Computed values

Q: What does PBEsol give for Rb2KTcO4 (I-4, no. 82) (at 5 GPa)?
A: The lowest q = 0 optical phonon frequency ν_opt (minus sign if imaginary) is 80.65 1/cm.

Q: What does rVV10 give for Zr2S2SeTe (P3m1, no. 156) (+0.5% biaxial strain in the (0001) plane)?
A: The lowest q = 0 optical phonon frequency ν_opt (minus sign if imaginary) is 26.08 1/cm.

Task: estimate the MACE-MPA-0 (machine-learned potential) result for MoPt (Amm2, no. 38).
Answer: lowest q = 0 optical phonon frequency ν_opt (minus sign if imaginary) 73.47 1/cm

Q: What does PET-OMAD-S (machine-learned potential) give for NaGeAs (P6_3mc, no. 186)?
A: The lowest q = 0 optical phonon frequency ν_opt (minus sign if imaginary) is 40.40 1/cm.